First-principles data

## monoclinic Mo4SeTe7 (Pm)
rev-vdW-DF2 results
remark: doubtful
mean electron effective mass: 0.53 electron masses

## monoclinic RbSbO2 (C2/c)
PBEsol results
mean electron effective mass: 1.05 electron masses

## Si3GeO8 (C2)
SCAN results
mean electron effective mass: 0.57 electron masses

## NaZnF3 (Pnma), -1.5% biaxial strain in the (001) plane
PBE results
mean electron effective mass: 0.50 electron masses

## rhombohedral Y2ZnO4 (R3m), -4.5% equibiaxial strain in (11-20), other strain components zero
revPBE results
mean electron effective mass: 0.43 electron masses

## 1T-HfS2 (P-3m1)
rev-vdW-DF2 results
mean electron effective mass: 0.56 electron masses

## triclinic Re2O4Cl5 (P1)
LDA results
remark: doubtful
mean electron effective mass: 4.80 electron masses

## Mg2ZrSnO6 (Fm-3m)
WC results
mean electron effective mass: 0.27 electron masses

## hexagonal Ge3Hf3N8 (P-6)
GLLB-SC results
mean electron effective mass: 0.34 electron masses

## rhombohedral AgLaO2 (R-3m), at the lattice parameters of KLaO2
PBEsol results
mean electron effective mass: 0.35 electron masses

## ZrSiO4 (I41/amd)
PBEsol results
remark: doubtful
mean electron effective mass: 3.22 electron masses

## zinc-blende SiGe (F-43m)
r2SCAN results
mean electron effective mass: 0.27 electron masses

## rhombohedral Ti2Ni2AlSb (R3m)
PBEsol results
mean electron effective mass: 0.84 electron masses

## cubic titanium orthosilicate (F-43m)
r2SCAN results
mean electron effective mass: 3.93 electron masses

## 14H-SiC (P3m1), -3.6% biaxial strain in the (0001) plane
PBE results
mean electron effective mass: 0.53 electron masses
experiment: unstrained SiC (alpha, wurtzite, P63mc): electron mass = 0.6 m_e (300 K)

## Zr3SiO8 (P2/m), on the lattice of Sn3SiO8
LAK results
mean electron effective mass: 0.76 electron masses

## monoclinic TaSbO5 (P2/m)
LDA results
mean electron effective mass: 0.42 electron masses

## α-zinc phosphide, -3% [110] uniaxial strain
PBE results
remark: doubtful: the gap is so narrow that the bands may be inverted
mean electron effective mass: 0.19 electron masses

## monoclinic Ge2SiN4 (Pm), +1.2% [001]/[010] shear strain
PBEsol results
mean electron effective mass: 0.33 electron masses

## rhombohedral InScO3 (R3c)
PBEsol results
mean electron effective mass: 0.38 electron masses

## rhombohedral SrSc2B2O7 (R32)
r2SCAN results
mean electron effective mass: 0.62 electron masses

## HfZrSe4, sheet, uniaxially strained by +3% along a shortest lattice vector
PBEsol results
mean electron effective mass: 0.28 electron masses

## 3R-molybdenum disulfide, (0001) in-plane biaxial strain of +1%
PBEsol results
remark: doubtful
mean electron effective mass: 0.66 electron masses
experiment: MoS2 (P63/mmc): electron mass = 0.85 m_e (approximate, electron-doped surface layer, density of order 1e13 cm-2, ARPES)

## monoclinic WMoO6 (P2_1), +3% uniaxial deformation along [100], cell otherwise fixed
PBEsol results
remark: doubtful
mean electron effective mass: 0.37 electron masses

## monoclinic BiSbS3 (C2)
PBEsol results
mean electron effective mass: 0.29 electron masses

## bismuth sulfide, sheet, -1% equibiaxial in-plane strain
PBEsol results
mean electron effective mass: 0.15 electron masses

## tetragonal ScPb2NbO6 (P4/mmm)
PBEsol results
remark: doubtful
mean electron effective mass: 0.43 electron masses

## hexagonal Sc5AlN6 (P-6m2)
PBE results
mean electron effective mass: 0.46 electron masses

## hexagonal WMoSe4 (P-6m2), (0001) in-plane biaxial strain of -1.2%
PBE+D3(BJ) results
mean electron effective mass: 0.45 electron masses

## trigonal Zn3S2Se (P3m1)
PBEsol results
mean electron effective mass: 0.14 electron masses

## monoclinic Lu2TaNbO8 (P2), (010) in-plane biaxial strain of +1.2%
PBE results
remark: doubtful
mean electron effective mass: 3.77 electron masses

## orthorhombic strontium hydride (Pnma), at the lattice parameters of BaH2
GLLB-SC results
mean electron effective mass: 0.68 electron masses